Computed values

Fe2Ni5Pt5 (C2/m, no. 12); r²SCAN; mean Bader charge (Fe) 0.78 e; mean Bader charge (Ni) 0.27 e; mean Bader charge (Pt) -0.58 e
AcBr6CaIn (P-31c, no. 163); r2SCAN+rVV10; mean Bader charge (Ca) 1.56 e; mean Bader charge (In) 0.78 e; mean Bader charge (Ac) 2.17 e; mean Bader charge (Br) -0.75 e